Simulation summary

Y2AgBi4 (P-4m2) was studied in r2SCAN+rVV10, where its plasma frequency ωp equals 4.95 eV, its root mean square (RMS) electron velocity on the Fermi surface equals 8.04 ×10⁵ m/s, its electrical resistivity times electron MFP equals 17.5 ×10⁻¹⁶ Ω m², its minimum plasma energy ħω_p equals 2.90 eV, its Drude plasma energy (maximum over directions) equals 5.70 eV and its ρ × λ (best axis) equals 13.6 ×10⁻¹⁶ Ω m². Ba2CuMgCr2F14 (C2/c) was studied in r2SCAN+U, where its onset of opposite-spin states below the top of the valence band equals 1.51 eV and its CBM offset between the two spin channels equals 2.52 eV. Within r²SCAN, Sr3Ni4Ga2 (C2/m) is found to have a shortest Ni–Ga bond length of 2.40 Å and a shortest Sr–Ni bond length of 2.99 Å. Tl2LaPuSe4 (P2/m) was studied in r2SCAN+rVV10, where its mean Bader atomic volume of thallium equals 31.8 Å^3, its mean Bader atomic volume of lanthanum equals 22.1 Å^3, its mean Bader atomic volume of plutonium equals 22.0 Å^3 and its mean Bader atomic volume of selenium equals 34.7 Å^3. Within r²SCAN, TiCu3Zn (Cmcm) is found to have a wavelength of the dip in reflectivity of 480 nm and a reflectance at the dip of 42 %. Within r2SCAN+rVV10, SrCl2·2H2O (C2/c) is found to have an electron effective mass at 5° from the a axis of 0.40 m_0, a me* at 5° from the ab-plane normal of 0.41 m_0 and a conduction-band effective mass along b of 0.42 m_0. Within r²SCAN, BaLa3Au4 (Pm) (remark: metallic, and in good metals electrons carry most of the heat) is found to have a K/μ of 3.68, a longitudinal speed of sound of 2.90 km/s, a shear wave velocity of 1.30 km/s, a vm of 1.46 km/s, a Debye temperature of 142 K and a lower limit of lattice thermal conductivity of 0.33 W/mK. Within r²SCAN, Zr2CuAl (P4/mmm) (remark: metallic, and in good metals electrons carry most of the heat) is found to have a K/μ of 2.30, a longitudinal speed of sound of 5.38 km/s, a shear wave velocity of 2.82 km/s, a vm of 3.16 km/s, a Debye temperature of 358 K and a lower limit of lattice thermal conductivity of 0.89 W/mK.